At the HSE level, Ge on Al's site next to Mg on Al's site in α-Al2O3 (R-3c) (charge -1, spin 1/2, about C3 symmetry, nucleus: O with 2 Al at 1.83 to 1.84 Å, 1 Ge at 2.02 Å and 1 Mg at 2.11 Å, 2.02 Å from the atom with the most spin, mean of 3 alike) (remark: this charge is never the stable one) shows an isotropic hyperfine interaction with the oxygen-17 nucleus of -55.4 MHz, a ¹⁷O dipolar hyperfine coupling T (A∥ = a_iso + 2T) of -9.80 MHz, a quadrupolar coupling constant χ of oxygen-17 of 3.37 MHz, an EFG asymmetry parameter η of 0.62, a Voronoi atomic spin population ρ of 0.058 electrons and a s-orbital spin population in the atom's PAW sphere of 0.006 electrons.

At the r2SCAN+rVV10 level, one Pb atom on free-standing monolayer h-BN with a six-atom hole (one ring) (where it lands) (remark: this method missed its lab check) shows a distance of the atom from the monolayer mid-plane of 0.35 Å.

According to r2SCAN+rVV10, ZrCl4 adsorbed on fluorinated hexagonal La2O3(0001) with 15.0 F per nm² (intact molecule, surface coverage 0.83 nm^-2) (remark: one of several forms of this termination; the surface is metastable, as it has a lower form; a bond of the surface opens) has a net Bader charge of the adsorbate of -0.03 e and a change in vacuum level on adsorption of 0.74 eV.

According to r²SCAN, an O atom (bonded to 1 In and 2 Ga; 3.17 Å from the defect) at interstitial H (charge -1; as H on metal; nearest metals Ga at 1.6 Å, In at 1.9 Å, Ga at 2.9 Å, Ga at 3.3 Å and In at 3.6 Å) in amorphous In-Ga oxide (In:Ga = 1:2) (remark: not checked against measurements; a learned potential made the glass; usually not the lowest form at this charge; without the cell's charged background, about 0.2 eV higher per unit of positive charge; with the core hole its sign may differ) has a ΔEB(O 1s, initial state) with respect to the pristine-film O average of -0.66 eV and an initial-state O 1s core-level binding energy shift relative to the same atom in the defect-free structure of 0.00 eV.

At the r²SCAN level, the complex formed by Ti substituting for Hf and N in an interstitial position (Ti_Hf–N_i) in monoclinic hafnia (P21/c) (spin magnetic moments of 1 and 0 μB in charge states 0 and -1, respectively) (remark: one charge is never the lowest (negative U); the host also self-traps holes; from an extrapolated curve; such barriers missed their lab check, and real ones can be far lower) shows an Eb,p (classical, CC diagram, q = -1 before capture) of 0.06 eV.

At the HSE06-D3//r2SCAN+rVV10 level, pyridine adsorbed on GaAs(100)-(2×2), ending in As-S pairs (intact molecule, surface coverage 0.78 nm^-2) (remark: not checked against measurements) shows an adsorption energy E_ads (negative = exothermic) of -0.94 eV.

According to r²SCAN, diffusion of the pair of substitutional As and a vacancy on Si sites along the Σ5 (001) twist grain boundary in diamond-cubic Si (charge state of the defect: 0) (remark: not checked against measurements; the saddle's electronic state is unsure) has a ΔEm ([310]) of 2.19 eV, a minimum migration barrier over directions, relative to the bulk value of 1.05 eV and a migration barrier in the easiest direction minus the bulk's, plus the segregation energy of -1.00 eV.

At the RPBE//rev-vdW-DF2 level, Ni(CH2CHCH2)Cp adsorbed on Al-terminated NiAl(100) (remark: the same calculation in rev-vdW-DF2 missed its lab check on binding energies) shows a G_ads (harmonic), 10 Pa, 200 °C of -0.59 eV, a G_ads (harmonic), 10 Pa, 300 °C of -0.29 eV and a G_ads (harmonic), 10 Pa, 400 °C of 0.00 eV.

According to PW6B95-D3(BJ)//ωB97X-D3(BJ), the product complex of the gas-phase ligand exchange GaH2(C2H5) + BH3 → GaH3 + BH2CH2CH3 (singlet) (remark: not checked against measurements) has a H(298 K) − ΣH(free reactants, 298 K) of -152.5 kJ mol⁻¹.

At the HSE level, the complex formed by S substituting for O and H in an interstitial position (S_O–H_i) in beta-gallium(III) oxide (3-coordinate O site, mean O–Ga bond length 1.91 Å, spin-only moments 0 μB (charge +3) and 1 μB (charge +2)) (remark: a lower electronic state was found; one charge is never the lowest (negative U); the pair isn't bound at some charges; one vibration describes it poorly; such values missed their lab check) shows a Huang–Rhys factor on the q = +3 potential energy surface, starting from the q = +2 structure of 44, an effective phonon frequency ħΩ for charge state +3 in the +3/+2 configuration coordinate diagram of 64 meV and an effective phonon frequency ħΩ for charge state +2 in the +3/+2 configuration coordinate diagram of 36 meV.

At the r2SCAN+rVV10 level, S-for-anion substituted Pca21 Hf0.5Zr0.5O2, 1.56% of the anion sites (no applied stress, one SQS realization with cell contents Hf16Zr16O63S) shows a one third of the trace of the static dielectric tensor at fixed strain of 23.4, an εa at fixed strain (static, long axis) of 20.6, a clamped static relative permittivity along b of 25.3 and an εcc(0) at fixed strain, c being the polar axis of 24.2.

According to ωB97M-V/SMD//B3LYP-D4, the aqueous cleavage of the Ge-Ge bond of GeH3-GeH3 (a cluster model of germanium) by HF with H3O⁺ (direct reaction with 1 M pre-associated etchant without forming an adduct, 3 extra explicit solvent waters) (remark: this method missed its lab check) has a ΔEel(separated reactants → reactant complex) of -21.7 kJ mol⁻¹, an electronic energy of the transition state relative to the separated reactants (Ge-F forms, Ge-Ge breaks and 3 H transfers) of 125.8 kJ/mol and an electronic energy of the product complex relative to the isolated reactants of -28.6 kJ mol⁻¹.

At the DD-RSH-CAM level, Bi on Ti's site in Pb2ZrTiO6 (R3m) (remark: this method missed its lab check) shows a highest stable charge state of 1 e and a lowest stable charge state of -1 e.

According to r2SCAN-D4//ωB97X-D3(BJ) (ωB97X-V for some structures), the gas-phase ligand exchange W(CH3)6 + AlH3 → WH(CH3)5 + AlH2(CH3) (remark: not checked against measurements) has a H(TS) − ΣH(isolated starting reactants) at 298 K for step 1 of 2 on the singlet path of -21.4 kJ mol⁻¹.

At the r2SCAN on r2SCAN+rVV10 geometries level, a Sn atom (bonded to 4 N, and to N of the surface) of intact adsorbed Sn(NMe2)4 on TaN(100) (cubic, clean, distorted) (adsorption density 0.65 nm⁻²) (remark: the thin slab distorts; the surface is metastable, as it has a lower form; at best metastable, as a reacted form is lower) shows a ground-state Bader charge of Sn of 2.02 e, a Sn Bader charge (core-hole state, incl. hole charge) of 2.03 e and a ΔN_Bader of the adsorbate (core-hole state minus ground state, overestimates charge transfer) of 0.93.

According to rev-vdW-DF2, solid Ga(C8H7F3NO2)3 (C8H7F3NO2 has SMILES Cc1nc(C=C([O-])C(F)(F)F)oc1C) (molecular crystal, space group Pbca, 8 formula units per primitive cell, hypothetical packing copied from the Al analogue) has a d_avg(Ga–O) of 1.988 Å, a d_avg(Ga–N) of 2.069 Å, a shortest C···H contact between neighbouring molecules of 2.67 Å, a shortest F···H contact between neighbouring molecules of 2.36 Å and a shortest F···C contact between neighbouring molecules of 2.98 Å.

According to HSE06-D3//r2SCAN+rVV10, MoCl5 on defective single-layer MoS2 (unsupported), with 1 in 16 S sites of the top S layer vacant (intact molecule, surface coverage 0.72 nm^-2) (remark: not checked against measurements; the gap nearly closes, so it's sensitive to the cell and method; at best metastable, as a reacted form is lower in r2SCAN+rVV10) has an adsorption energy E_ads (negative = exothermic) of -0.96 eV.

According to LDA on rescaled PBEsol geometries, the (775) surface of Ni (Fm-3m) (unreconstructed, vicinal to (111)) (remark: not checked against measurements) has a WF of 5.31 eV. When Ni (Fm-3m) is measured, the work function is 5.15 eV (clean metal electrode).

At the r2SCAN on r2SCAN+rVV10 geometries level, one Cl2 molecule in normal-density amorphous SiO2 generated by bond switching (at one cell's bottleneck, in a ring of 8 Si and 8 O atoms, centred 2.08 Å from the nearest atom of the undisturbed glass, closest contact Cl to O 2.68 Å) (remark: not checked against measurements; the glass is a bond-switching model) shows a permeation activation energy EP (maximum along the most favorable pathway through the glass, measured from the free gas) of 2.00 eV and an Ea for diffusion (highest transition state on the easiest route through the glass vs. the most stable site) of 2.08 eV.

At the rev-vdW-DF2 level, surface reaction CH2NH* → CH2* + NH* over Al-terminated D0_23-ZrAl3(110) (remark: this method missed its lab check) shows an ETS − EIS, with the adsorbed reactant as initial state of 1.00 eV and an ETS − E(gas-phase reactant) of -0.80 eV.

At the harmonic transition-state theory on RPBE//rev-vdW-DF2 level, the reaction Ni(CH2CHCH2)(Cp)* → Ni(cyclo[CCHCHCHCH])(CH2CHCH2)* + H* on Ni-terminated δ-Ni2Si(100) (axes b < a < c) precovered with 13.4 Si per nm² (periodic surface cell of 1.05 square nanometres) (remark: the surface itself rearranges; DFT didn't follow the whole path; may be too fast, as any rise to the separated fragments isn't counted) shows a decadic logarithm of the forward rate coefficient in s⁻¹ at 200 °C of 1.1, a decadic logarithm of the forward rate coefficient in s⁻¹ at 300 °C of 3.1, a decadic logarithm of the forward rate coefficient in s⁻¹ at 400 °C of 4.5 and a log10 of the probability of reaction per surface impingement from the gas at 300 °C of -7.4.

At the rev-vdW-DF2 level, N2 adsorbate on Ir(111) with a preadsorbed Me-amd density of 2.5 nm⁻² (1.61 nm² cell, Me-amd: N,N'-dimethylacetamidinate) shows a net Bader charge of the adsorbate of -0.31 e, an adsorbate-induced work function change of 0.07 eV and a largest harmonic frequency of the adsorbed species of 2063 1/cm.

According to r2SCAN on HSE06 geometries, Mn substituting for Hf (MnHf) in ordered Hf0.5Zr0.5O2 (Pc) (polar orthorhombic phase, Hf and Zr in alternate (001) planes, charge 0, spin 3/2, about C1 symmetry, nucleus: Zr with 7 O at 2.03 to 2.31 Å, 3.38 Å from the atom with the most spin) (remark: hardly checked against measurements for such a metal; the isotropic part lacks core polarization; in a test radical the isotropic part was over 25% off the all-electron value) has a ⁹¹Zr anisotropic hyperfine coupling constant b (A∥ = a + 2b) of -0.39 MHz.

According to PBE0-D3(BJ)/SMD//B3LYP-D4, the aqueous cleavage of the Ge-Si bond of Ge(OH)-Si at a corner of a ten-atom cage cut from silicon and capped with H, as on a (111) face, with Si elsewhere (a cluster model of SiGe) by OH⁻ (3 further explicit waters, etchant at 1 mol/L, associative path) (remark: this method missed its lab check) has a free energy of the pre-reaction complex with respect to the isolated reactants at 25 °C of 2.0 kJ mol⁻¹, a ΔG‡(TS1) vs. separated reactants (Ge–O formation, 25 °C) of 65.0 kJ mol⁻¹, a relative free energy ΔG of the adduct IM1 at 25 °C (separated reactants taken as zero) of 58.8 kJ mol⁻¹, a second-intermediate free energy referenced to the free reactants (bond broken, entering group bonded to the centre, 25 °C) of 70.2 kJ mol⁻¹, a Gibbs free energy change at 25 °C from the isolated reactants to the third transition state (transfer of hydrogen) of 95.9 kJ mol⁻¹ and a relative free energy of the product complex (PC) at 25 °C, with the sum of the isolated reactants set to zero of 24.2 kJ mol⁻¹.